Computed values

## SiBCN glass (H atomic fraction 8%, model stoichiometry Si28B24N54C8H10), reaction B-N + HBr → B-Br + H-N of one molecule with one B-N bond, for one 1.43 Å bond taken as typical, between an attacked B with 2 N and 1 C nearest neighbours and a leaving N with 2 B and 1 Si at 107° and 120° to the bond
rev-vdW-DF2 on r²SCAN+rVV10 geometries results
remark: the same calculation in r2SCAN+rVV10 missed its lab check on reaction energies; the glass is a bond-switching model; other bonds change too; this glass's gap and easiest reactions may be those of defects; the attacked bond doesn't fully break
reaction energy (from the free gas and the empty glass, negative if favourable): 0.91 eV

## La2Si2O7 (amorphous), reaction La-O + HBr → La-Br + H-O of one molecule with one La-O bond, one scissile bond of 2.64 Å chosen for a low-energy product, 9 O around the attacked La, 3 La around the leaving O at 95° and 138° to the scissile bond
r²SCAN+rVV10 results
remark: this method missed its lab check on reaction energies; a learned potential made the glass; other bonds change too; the search is unsure in glasses with a metal; the molecule falls apart with no barrier; the attacked bond doesn't fully break
reaction energy (from the free gas and the empty glass, negative if favourable): -1.97 eV

## one additional S atom incorporated in an amorphous MoN matrix, no ZPVE, mean of per-cell values
r²SCAN results
remark: not checked against measurements; an unconverged hop may be higher; leaves out a cell with no converged saddle; for H in metallic glasses such barriers are mostly above the measured ones; a learned potential made the glass
activation energy of permeation (per atom, from triplet S2 gas): 2.74 eV

## 4H-silicon carbide, (Be_Si–Sc_Si) defect complex, 4H polytype, charge 0, spin 1/2, on the quasi-cubic site of Si and the quasi-cubic site of Si, about C1 symmetry, nucleus: Si with 3 C at 1.81 to 1.83 Å, 2.93 Å from the atom with the most spin
r²SCAN on HSE06 geometries results
net spin on the atom (in its Voronoi cell): 0.055 electrons